Computed values

| formula | symmetry | functional | net magnetic moment μ [Bohr magnetons per atom] |
|---|---|---|---|
| LiCe3Pa3S8 | R-3m | r2SCAN | 0.44 |
| Ba2Pt2Al | R-3m | r2SCAN+rVV10 | 0.14 |
| KScUSe5 | Cmcm | r2SCAN+rVV10 | 0.00 |
| MgTiRhIn | P4mm | r2SCAN | 0.00 |
| ordered Sr3In0.5Ga0.5 | I4/mmm | r2SCAN | 0.07 |
| PdIn5S8 | F-43m | r2SCAN | 0.07 |
| Pd3V4Te16 | C2/m | r2SCAN+rVV10 | 0.01 |
| V2FeRh | P4/mmm | r2SCAN | 0.21 |